DFT results

free pair of neutral selenium and iridium atoms, lowest electronic state found, classical scattering by the repulsive part of the potential, by centre-of-mass energy by scalar-relativistic r2SCAN (remark: not checked against measurements) => diffusion cross-section Q⁽¹⁾ at E = 100 eV 4.71 Å², diffusion cross-section Q⁽¹⁾ at E = 300 eV 3.13 Å², diffusion cross-section Q⁽¹⁾ at E = 1000 eV 1.78 Å², diffusion cross-section Q⁽¹⁾ at E = 3000 eV 0.991 Å²